## Li2YbGeO2S2 in No. 5
r2SCAN results
calculated band gap E_g: 0.46 eV

## Mg(SCN)2·4H2O in No. 14
HSE06 results
calculated band gap E_g: 5.39 eV